formula & space group & case & theory & work function [eV] \\
\hline
MgNi$_{2}$Al intermetallic & Fm$\bar{3}$m & (110) surface, 6.2 Å film & BLYP & 3.97 \\
AlC$_{2}$STi$_{4}$ (11$\bar{2}$0) surface & P$\bar{6}$m2 & 6.2 Å film & DFT (LDA) & 3.74 \\